DFT results

FePt2Ni4 (R-3m), -0.8% biaxial strain in the (0001) plane
functional: GGA-PBE
volume: 13 Å³/atom

orthorhombic AgLuSe2 (P212121, orthorhombic)
functional: GGA-PBEsol
calculated smallest direct gap: 0.988 eV

rhombohedral CaSrF4 (R-3m, rhombohedral), +1.5% equibiaxial strain in (0001)
functional: GGA-PBEsol
lattice constant a: 4.020 Å
lattice constant c: 19.05 Å
density: 3.806 g/cm³
mean distance to the nearest neighbour: 2.378 Å
shortest distance from Ca to its first shell of neighbours: 2.314 Å
longest distance from Ca to its first shell of neighbours: 2.425 Å

TaMnB4 (R3m), -2% biaxial strain in the (0001) plane
functional: GGA-PBEsol
magnetic moment: 0.2 μB/atom

orthorhombic Ti2ZrPb3O9 (Pmm2, orthorhombic), -1.5% equibiaxial strain in (010)
functional: revPBE
calculated band gap: 2.0 eV

orthorhombic Zn2SSe (Pmn21, orthorhombic), +0.8% equibiaxial strain in (010)
functional: r²SCAN
volume: 21 Å³/atom

monoclinic MoHfTe4 (Pm, monoclinic)
functional: rVV10
density: 7.460 g/cm³
mean distance to the nearest neighbour: 2.840 Å
lattice constant a: 6.626 Å
lattice constant b: 3.759 Å
lattice constant c: 14.03 Å
β of the conventional cell: 90.64 °

Fe3TeO6 (R3)
functional: r²SCAN
remark: doubtful: it includes the strain energy of another functional's geometry
formation energy: -1.3 eV/atom